DFT results

compound & theory & remark & E$_{TS}$ − E$_{IS}$, with the adsorbed reactant as initial state [eV] \\
\hline
bond scission of adsorbed Co(CH$_{2}$CHCH$_{2}$)(CO)$_{3}$ that gives Co(CH$_{2}$CHCH)(CO)$_{3}$* and H* on cobalt (0001) & RPBE//rev-vdW-DF2 & a ligand is bound by another atom than usual; it probably has a faster way to split & 0.66 \\